a photovoltaic cell's simulation (drift-diffusion, with HSE06's gap and AMSET on r2SCAN's bands) run on LiHg2InS4 (I-42m, tetragonal), light: 638, lifetime: 1, gap: HSE06, bands: semilocal finished: power conversion efficiency under 638 nm laser illumination = 48.7 %, open-circuit voltage under 638 nm laser illumination = 1.35 V, Jsc/Pin (638 nm laser) = 441 mA/W, fill factor (FF) under a 638 nm laser = 82 %
a photovoltaic cell's simulation (drift-diffusion, with HSE06's gap and AMSET on r2SCAN's bands) run on Cu5In2Ga3S10 (I-4, tetragonal), light: 638, lifetime: 1, gap: HSE06, bands: semilocal finished: power conversion efficiency under 638 nm laser illumination = 53.6 %, open-circuit voltage under 638 nm laser illumination = 1.28 V, Jsc/Pin (638 nm laser) = 510 mA/W, fill factor (FF) under a 638 nm laser = 82 %
a photovoltaic cell's simulation (drift-diffusion, with HSE06's gap and AMSET on r2SCAN's bands) run on BiSbS3 (Pnma, orthorhombic) finished: power conversion efficiency under 638 nm laser illumination = 34.4 %, fill factor (FF) under a 638 nm laser = 80 %, Jsc/Pin (638 nm laser) = 491 mA/W, open-circuit voltage under 638 nm laser illumination = 0.88 V
a photovoltaic cell's simulation (drift-diffusion, with HSE06's gap and AMSET on r2SCAN's bands) run on BiCuP2Se6 (R-3, rhombohedral) finished: power conversion efficiency under 638 nm laser illumination = 12.2 %, fill factor (FF) under a 638 nm laser = 62 %, Jsc/Pin (638 nm laser) = 212 mA/W, open-circuit voltage under 638 nm laser illumination = 0.92 V